Simulation summary

PBEsol run on beta-Sn₃N₄(101̄0) [P6₃/m, no. 176], 7.6-Å-thick slab finished: mean distance to the nearest neighbour = 2.014 Å, distance between the film's outermost nuclei = 7.855 Å, shortest distance between two atoms = 1.967 Å
PBEsol run on Zr₂Si(101) [I4/mcm, no. 140], 4.1-Å-thick slab finished: work function = 3.52 eV